Calculated properties

| Crystal | Case | Theory | Remark | C_Q(¹⁷O) [MHz] | Quadrupole asymmetry parameter η |
|---|---|---|---|---|---|
| amorphous gallium-zinc oxide (5:1 Ga:Zn) | O atom (bonded to 2 Ga and 1 Zn; 2.80 Å from the defect) at an O vacancy (charge 0; the missing O was bonded to 3 Ga; nearest metals Ga at 1.5 Å, Ga at 1.6 Å, Ga at 2.2 Å, Ga at 3.1 Å and Zn at 3.5 Å) | DFT (r2SCAN) | such values missed their lab check; a learned potential made the glass | 5.42 | 0.35 |